Computed values

Nb3TeI7 in P3m1, +1.6% uniaxial strain along [11-20] | PET-OMAD-S+D3(BJ) (machine-learned potential) | V/N 29 Å³/atom